Simulation summary

With HSE, we obtain for In₂AlAs₂Sb (I4̄m2) (at p = 3 GPa) a calculated lowest direct bandgap of 1.034 eV. With HSE, we obtain for zirconium platinum silicide (ZrPtSi₂) (R3̄m) a volume per atom of 16.3 A^3/atom. With GGA-PBEsol, we obtain for KNaYScS₄ (P2/m) (remark: without LO-TO splitting) a highest phonon wavenumber at q = 0 (without LO–TO splitting) of 303 cm^-1. Calculations on Mg4S3O5 (R3) with GGA-PBEsol yield a static dielectric constant of 17.4. With r²SCAN, we obtain for the Ta-V-Cu compound Ta₂V₃Cu (R3̄m) a near-Fermi-level density of states (DOS, window half-width ≈ 0.2 eV) of 1.118 states/eV per atom. Calculations on GaAl₂PAs₂ (Imm2) with PET-OMAD-S (machine-learned potential) yield a B_0 of 71 GPa. With MACE-MPA-0 (machine-learned potential), we obtain for L11 PtCu (R3̄m) a lowest zone-center optical phonon frequency (negative if imaginary) of 100.8 cm^-1. With HSE, we obtain for ZnCd₅S₄Te₂ (P1) a ΔH_f of -0.71 eV per atom.